According to transition-state theory on HSE06-D3(BJ)//r2SCAN+rVV10, tetrakis(ethylmethylamido)hafnium adsorbed on chlorinated monoclinic HfO2(-111), with 2.3 terminal Cl and 6.9 bridging Cl per nm² (1.31 nm² cell, gas at 10 Pa) (remark: not checked against measurements; includes the strain of a crowded layer) has a log10 θ_mol,eq (fractional, non-reactive) at 250 °C of -6.4.

According to transition-state theory on optB88-vdW//r2SCAN+rVV10, MoOF4 adsorbed on distorted cubic TaN(100), bare (surface cell area 1.54 nm², p = 10 Pa) (remark: not checked against measurements; a structure isn't fully relaxed; its electronic state is in doubt; the ideal slab's distortion is peculiar to this cell) has a log10 θ_mol,eq (fractional, non-reactive) at 250 °C of 0.0.

At the transition-state theory on rev-vdW-DF2//r2SCAN+rVV10 level, tricarbonyl(trimethylenemethane)ruthenium adsorbed on (0001) surface of ruthenium with all fcc hollow sites occupied by hydrogen atoms (surface cell area 1.01 nm², p = 10 Pa) (remark: not checked against measurements; another reaction may be faster) shows a log10 θ_mol,eq (fractional, non-reactive) at 250 °C of -9.7.

According to transition-state theory on r2SCAN+rVV10, (ethylcyclopentadienyl)(pyrrolyl)ruthenium adsorbed on a full inhibitor layer of bis(dimethylamino)dimethylsilane (bound by SiMe2(NMe2)2 → SiC4H12N* + C2H6N*; 1.1 per nm²), less one molecule per cell, on clean TiN(100) surface (surface cell area 1.78 nm², p = 10 Pa) (remark: not checked against measurements; with estimated vibrations) has a log10 θ_mol,eq (fractional, non-reactive) at 250 °C of 0.0.